First-principles data

Crystal  System  Theory  Remark  Result
interstitial P in the subsurface of Si-terminated NbSi2(10-12)  P: 1.0 at./nm², strongest-binding site ≤ 2.15 Å deep  BEEF-vdW on rescaled rev-vdW-DF2 geometries  the same calculation in rev-vdW-DF2 missed its lab check on pure metals; a host atom moved far off its site; metastable, as a structure with a displaced host atom lies over 1 eV lower  energy of absorption per P atom from PH3 gas with release of 3/2 H2 gas (negative if exothermic) 2.26 eV; E − E(P on surface) 3.65 eV
interstitial P in the subsurface of Al-terminated Al3Ti(110)  P areal density 1.4 nm⁻², energetically preferred site between 2.15 and 5 Å deep  rev-vdW-DF2  this method missed its lab check on pure metals; metastable, as a structure with a displaced host atom lies over 1 eV lower  energy of absorption per P atom from PH3 gas with release of 3/2 H2 gas (negative if exothermic) 0.95 eV; E − E(P on surface) 2.00 eV
B absorbed interstitially just under the (10-11) surface of Ru  B areal density 1.5 nm⁻², energetically preferred site between 2.15 and 4.3 Å deep  rev-vdW-DF2  this method missed its lab check on pure metals  energy of absorption per B atom from BH3 gas with release of 3/2 H2 gas (negative if exothermic) -0.18 eV; E − E(B on surface) 2.05 eV
interstitial O in the subsurface of Si/Ti-terminated TiSi(210)  axes b < c < a, 1.0 O atoms/nm², most stable site up to 2.15 Å deep  r2SCAN+rVV10 on rescaled rev-vdW-DF2 geometries  the same calculation in rev-vdW-DF2 missed its lab check on pure metals; a host atom moved far off its site  ΔE_abs of O vs. gas-phase H2O − H2 (negative = exothermic) -0.17 eV; E − E(O on surface) 1.51 eV
interstitial B in the subsurface of Co/Si-terminated CoSi2(110)  B areal density 1.2 nm⁻², energetically preferred site between 2.15 and 4.3 Å deep  r2SCAN+rVV10 on rescaled rev-vdW-DF2 geometries  the same calculation in rev-vdW-DF2 missed its lab check on pure metals  energy of absorption per B atom from BH3 gas with release of 3/2 H2 gas (negative if exothermic) 0.72 eV; E − E(B on surface) 1.02 eV
subsurface interstitial F under the Cu(110) surface  1.8 F atoms/nm², most stable site 2.15 to 4.3 Å deep  rev-vdW-DF2  this method missed its lab check on pure metals; a whole plane shifted sideways, so it may depend on the slab's size; metastable, as a structure with a displaced host atom lies lower  energy change on inserting one F atom into the solid from gaseous HF with evolution of ½ H2 gas (negative if energy is released) 2.66 eV
B absorbed interstitially just under the (110) surface of W  B: 1.8 at./nm², strongest-binding site ≤ 2.15 Å deep  RPBE on rescaled rev-vdW-DF2 geometries  the same calculation in rev-vdW-DF2 missed its lab check on pure metals  energy of absorption per B atom from BH3 gas with release of 3/2 H2 gas (negative if exothermic) 0.22 eV; E − E(B on surface) 1.20 eV
subsurface interstitial S under the Al/Ru-terminated RuAl(110) surface  1.3 S atoms/nm², most stable site 2.15 to 4.3 Å deep  RPBE on rescaled rev-vdW-DF2 geometries  the same calculation in rev-vdW-DF2 missed its lab check on pure metals; metastable, as a structure with a displaced host atom lies lower  ΔE_abs of S vs. gas-phase H2S − H2 (negative = exothermic) 2.67 eV; E − E(S on surface) 4.42 eV
subsurface interstitial B under the Rh(110) surface  1.6 B atoms/nm², most stable site up to 2.15 Å deep  BEEF-vdW on rescaled rev-vdW-DF2 geometries  the same calculation in rev-vdW-DF2 missed its lab check on pure metals; a host atom moved far off its site  energy of absorption per B atom from BH3 gas with release of 3/2 H2 gas (negative if exothermic) -1.20 eV; E − E(B on surface) 0.34 eV
S absorbed interstitially just under the (111) surface of Pd  S: 1.7 at./nm², strongest-binding site ≤ 2.15 Å deep  r2SCAN+rVV10 on rescaled rev-vdW-DF2 geometries  the same calculation in rev-vdW-DF2 missed its lab check on pure metals; a host atom moved far off its site  ΔE_abs of S vs. gas-phase H2S − H2 (negative = exothermic) -0.73 eV; E − E(S on surface) 1.28 eV
N-terminated ε-TaN(10-11) slab with O in a subsurface interstitial position  O areal density 1.2 nm⁻², energetically preferred site between 2.15 and 4.3 Å deep  rev-vdW-DF2  this method missed its lab check on pure metals  ΔE_abs of O vs. gas-phase H2O − H2 (negative = exothermic) 0.03 eV; E − E(O on surface) 2.35 eV
interstitial S in the subsurface of Ni/Si-terminated NiSi(010)  axes b < a < c, 1.7 S atoms/nm², most stable site 2.15 to 4.3 Å deep  rev-vdW-DF2  this method missed its lab check on pure metals; metastable, as a structure with a displaced host atom lies over 1 eV lower  ΔE_abs of S vs. gas-phase H2S − H2 (negative = exothermic) 3.12 eV; E − E(S on surface) 5.03 eV
subsurface interstitial H under the Al(111) surface  2.0 H atoms/nm², most stable site 2.15 to 4.3 Å deep  rev-vdW-DF2  -  reaction energy ΔE for 1/2 H2(g) → absorbed H (ΔE < 0 exothermic) 0.57 eV
interstitial P in the subsurface of Si/Ti-terminated Ti5Si3(0001)  P: 2.1 at./nm², strongest-binding site ≤ 2.15 Å deep  r2SCAN+rVV10 on rescaled rev-vdW-DF2 geometries  the same calculation in rev-vdW-DF2 missed its lab check on pure metals; the slab may have a lower magnetic state  energy of absorption per P atom from PH3 gas with release of 3/2 H2 gas (negative if exothermic) -2.54 eV; E − E(P on surface) -0.50 eV
interstitial Cl in the subsurface of Si-terminated IrSi(011)  cell axes with b < a < c, 1.3 Cl/nm², most stable site within the top 2.15 Å  r2SCAN+rVV10 on rescaled rev-vdW-DF2 geometries  the same calculation in rev-vdW-DF2 missed its lab check on pure metals; a host atom moved far off its site; metastable, as a structure with a displaced host atom lies over 1 eV lower  energy change on inserting one Cl atom into the solid from gaseous HCl with evolution of ½ H2 gas (negative if energy is released) 5.50 eV; E − E(Cl on surface) 6.98 eV